[PBE0] Mg2SiGeO6 (R3, #146) (remark: doubtful: it includes the strain energy of another functional's geometry): energy of mixing from MgGeO3 and MgSiO3 in the R-3 structure = 6.863 meV/atom